DFT-HSE06 run on NiPdCo3Fe5 [No. 99], (110) surface, 3.8 Å slab finished: density of states within about 0.2 eV of the Fermi level = 0.294 states/eV per atom, spin polarisation near the Fermi level = -28.56 %, largest spin moment on one atom = 3.347 μB
HISS run on Sn2InNi8 [No. 71], (001) surface, 5.5 Å slab finished: density of states within about 0.2 eV of the Fermi level = 0.382 states/eV per atom
DFT-PBEsol run on Mg2Au4AgAl [R-3m], (11-20) surface, 4.5 Å film finished: density of states within about 0.2 eV of the Fermi level = 0.395 states/eV per atom
DFT-HSE06 run on Sn2Te3 [R-3m], sheet, 3 layers (remark: doubtful) finished: density of states within about 0.2 eV of the Fermi level = 0.438 states/eV per atom